PdCu2Al3 (P4/mmm) by WC → density of states within about 0.2 eV of the Fermi level 0.229 states/eV per atom
FeS (P4/nmm), -1% uniaxial strain along [100] by DFT (LDA) → density of states within about 0.2 eV of the Fermi level 0.530 states/eV per atom, mean Fermi velocity 3.109 10⁵ m/s, energy relative to the unstrained cell 0.430 meV/atom, uniaxial stress, positive in tension -0.873 GPa
Ga3AlP2Sb2 (P3m1) by hybrid DFT (HSE06) → density of states within about 0.2 eV of the Fermi level 0.018 states/eV per atom, shear modulus (Hill average) 40.55 GPa, Young's modulus (Hill average) 100.9 GPa, elastic constant C11 121.2 GPa, elastic constant C12 39.32 GPa, elastic constant C13 29.18 GPa
BaCo2Ge2 (I4/mmm) by DFT (r2SCAN) → density of states within about 0.2 eV of the Fermi level 0.342 states/eV per atom
Au4AgIn (C2/m) by SCAN → density of states within about 0.2 eV of the Fermi level 0.297 states/eV per atom
BaFeO3 (Pm-3m), (001) biaxial strain, ε = -2.25% by LDA+U → density of states within about 0.2 eV of the Fermi level 0.153 states/eV per atom, spin polarisation near the Fermi level 74.58 %, largest spin moment on one atom 3.589 μB, energy relative to the unstrained cell 11.98 meV/atom, mean in-plane stress, positive in tension -7.385 GPa
Ta3NbW2Ru2 (Pmm2) by hybrid DFT (HSE06) → density of states within about 0.2 eV of the Fermi level 0.256 states/eV per atom
Cu3Ge (Pm-3m) by hybrid DFT (HSE06) → density of states within about 0.2 eV of the Fermi level 0.246 states/eV per atom, mean Fermi velocity 12.58 10⁵ m/s
LaRhZnGe2 (I-4m2) by hybrid DFT (HSE06) → density of states within about 0.2 eV of the Fermi level 0.376 states/eV per atom
YScAg4 (C2/m), +1% biaxial strain in the (010) plane by DFT (LDA) → density of states within about 0.2 eV of the Fermi level 0.404 states/eV per atom, energy relative to the unstrained cell 1.390 meV/atom, mean in-plane stress, positive in tension 1.160 GPa
L12 MnNi3 (Pm-3m), -1.6% biaxial strain in the (001) plane by DFT-PBEsol → density of states within about 0.2 eV of the Fermi level 1.157 states/eV per atom, mean Fermi velocity 2.348 10⁵ m/s, spin polarisation near the Fermi level 15.40 %, largest spin moment on one atom 2.999 μB, energy relative to the unstrained cell 5.251 meV/atom, mean in-plane stress, positive in tension -5.050 GPa [experiment: unstrained MnNi3 (Pm-3m): ordered moment = 3.18 μB (for Mn, ordered alloy, average Mn moment)]
Hf2AlO (P6_3/mmc), using the Ti2AlO cell parameters by DFT (r2SCAN) → density of states within about 0.2 eV of the Fermi level 0.369 states/eV per atom
Pb4GeSn3 (Cm) by DFT (r2SCAN) → density of states within about 0.2 eV of the Fermi level 0.167 states/eV per atom
AuAg3In2 (Amm2) by N12 → density of states within about 0.2 eV of the Fermi level 0.296 states/eV per atom
NbAu (P2_1/m) by DFT (r2SCAN) → density of states within about 0.2 eV of the Fermi level 0.816 states/eV per atom, mean Fermi velocity 4.964 10⁵ m/s
Ti2CN (Pnnm), using the Zr2CN cell parameters by DFT (r2SCAN) → density of states within about 0.2 eV of the Fermi level 0.413 states/eV per atom
PdAuIn2 (Fm-3m) by DFT (LDA) → density of states within about 0.2 eV of the Fermi level 0.245 states/eV per atom, mean Fermi velocity 11.46 10⁵ m/s
Sc2RuPd (P4/mmm) by hybrid DFT (HSE06) → density of states within about 0.2 eV of the Fermi level 0.213 states/eV per atom, shear modulus (Hill average) 70.61 GPa, Young's modulus (Hill average) 180.6 GPa, elastic constant C11 265.2 GPa, elastic constant C12 74.52 GPa, elastic constant C13 73.94 GPa
GaRh3 (I4/mmm) by optB88-vdW → density of states within about 0.2 eV of the Fermi level 0.873 states/eV per atom, mean Fermi velocity 2.152 10⁵ m/s
ScHfRuPt (F-43m) by r²SCAN+rVV10 → density of states within about 0.2 eV of the Fermi level 0.673 states/eV per atom, mean Fermi velocity 4.843 10⁵ m/s
PdCoSi2 (P2_1) by DFT-PBEsol → density of states within about 0.2 eV of the Fermi level 0.427 states/eV per atom, shear modulus (Hill average) 66.18 GPa, Young's modulus (Hill average) 179.6 GPa, Poisson's ratio (Hill average) 0.357, longitudinal speed of sound in a polycrystal 6.272 km/s, transverse speed of sound in a polycrystal 2.960 km/s
CuInTe2 (copper indium telluride) (R3m) by DFT-PBEsol → density of states within about 0.2 eV of the Fermi level 0.135 states/eV per atom
La3Te2S (P-3m1) by DFT (r2SCAN) → density of states within about 0.2 eV of the Fermi level 0.678 states/eV per atom
Zr2VB4 (Immm), (001) biaxial strain, ε = +2.4% by hybrid DFT (HSE06) → density of states within about 0.2 eV of the Fermi level 0.352 states/eV per atom, energy relative to the unstrained cell 13.20 meV/atom, mean in-plane stress, positive in tension 8.096 GPa